Crystal	Space group	Method	Result
cubic HfFeRuSn intermetallic	F-43m	r²SCAN	elastic constant (C11) 314 GPa; elastic constant (C12) 107 GPa; elastic constant (C44) 112 GPa
monoclinic Ru2Sr2BP2	C2/m	r²SCAN	quadrupole coupling size (Ru) 46.4 MHz; highest NQR line (Ru) 13.9 MHz; field gradient Vzz (B) -2.08 ×10²¹ V/m²; field gradient's asymmetry (B) 0.23; quadrupole coupling size (B) 2.04 MHz; highest NQR line (B) 1.03 MHz